{"formula": "hexagonal CoFe₅", "sg": "P-62m", "xc": "RPA@PBEsol", "remark": "doubtful: it includes the strain energy of another functional's geometry", "energy of mixing from Co and Fe in the P63/mmc structure [meV/atom]": 60.12}